We ran transition-state theory on optB88-vdW//r2SCAN+rVV10 (no better than guessing on published processes) on the initial uptake of HfCl4 after the inhibitor (dimethylamino)trimethylsilane (100 Pa; a layer with a one-molecule gap in each cell wherever it stays) on TiN(111), with a full layer of NH in the places of the next N versus amorphous SiO2 with 4.1 OH per nm² (precursor at 10 Pa) (remark: r2SCAN+rVV10 missed its lab check on sticking probabilities; first steps on ideal surfaces, not a film's selectivity; one patch of a glass that a learned potential made; the slab has a lower form; this approach missed its lab check on selectivity; uptake on SiO2 may be too high) and found that its log10 of the uptake rate on NH-covered TiN over that on SiO2 (150 °C) is 0.4 and its log10 of the uptake rate on NH-covered TiN over that on SiO2 (250 °C) is 1.